DFT results

* non-crystalline (SnO2)0.734(Ga2O3)0.222(In2O3)0.044: r²SCAN (remark: a learned potential made the glass) static dielectric constant 13.5
* amorphous Zn62In38 oxide: r²SCAN (remark: a learned potential made the glass) static dielectric constant 12.6
* non-crystalline Ge41Te27Se32: r²SCAN (remark: a learned potential made the glass) static dielectric constant 22.2
* non-crystalline Ge37Sb25Te38: r2SCAN with HSE06's shift (remark: a learned potential made the glass) refractive index at 1550 nm 5.026
* a-Fe62Co24P14: r²SCAN (remark: a learned potential made the glass) density 7.543 g/cm³, mean coordination 12.5, mean bond length 2.562 Å, formation energy -0.0667 eV/atom
* non-crystalline Ge22Se78: r2SCAN with HSE06's shift (remark: a learned potential made the glass; this method failed a lab check: Tauc gap, between like materials) calculated Tauc gap 1.78 eV
* non-crystalline Ge14Sb9Te16.2Se60.8: r2SCAN+D3 (remark: a learned potential made the glass) formation energy -0.0929 eV/atom
* a-Fe68Nb19B13: r²SCAN (remark: a learned potential made the glass) density 7.763 g/cm³, mean coordination 12.4, mean bond length 2.605 Å, formation energy 0.0654 eV/atom
* non-crystalline Si20Te34S46: r2SCAN with HSE06's shift (remark: a learned potential made the glass; this method failed a lab check: Tauc gap, between like materials) calculated Tauc gap 1.11 eV
* non-crystalline 69.3ZrO2·30.7La2O3: r2SCAN with HSE06's shift (remark: a learned potential made the glass) calculated Tauc gap 5.29 eV, refractive index at 633 nm 2.097
* non-crystalline As33Sb28Se23S16: r²SCAN (remark: a learned potential made the glass) static dielectric constant 18.9
* non-crystalline Ge20As8S72: r2SCAN+rVV10 (remark: a learned potential made the glass) density 2.586 g/cm³, Young's modulus 12.3 GPa, mean coordination 2.48, mean bond length 2.216 Å, formation energy -0.173 eV/atom